Calculated properties

1. ScSb2SeS3Br (space group Cm): DFT (r2SCAN) V/N 25.4 Å3/atom
2. Cu2ZrSeS2 (space group Cm): DFT (r2SCAN) Γ-point frequency of the computational cell's topmost phonon branch 354.4 cm⁻¹, alloy formation enthalpy from the C2/m parent compounds Cu2ZrS3 and Cu2ZrSe3 1.638 meV/atom
3. GeSiC (space group Imm2), +1.5% uniaxial strain along [100]: PET-OMAD-S (machine-learned potential) V/N 14.2 Å3/atom
4. Sc2S2Te (space group Immm), +1.5% biaxial strain in the (100) plane: DFT (r2SCAN) V/N 25.8 Å3/atom
5. cubic SrF2, shear strain of +4.5% between the [001] and [110] directions: hybrid DFT (HSE06) calculated energy gap 8.99 eV
6. kesterite Cu2ZnSnSe4 (space group I-4): B3LYP calculated direct band gap 1.051 eV [observed: band gap = 1.0 eV (direct)]
7. PtCd2 (space group Fm-3m): PET-MAD-S 1.6 (machine-learned potential) enthalpy of formation -0.31 eV/atom
8. PdFeOTe (space group P4/nmm), uniaxially strained by -1.5% along [110]: DFT (r2SCAN) (remark: doubtful: it relaxed to a cell whose proportions differ from the given one's by over 8%) net magnetic moment μ 1.08 μB/atom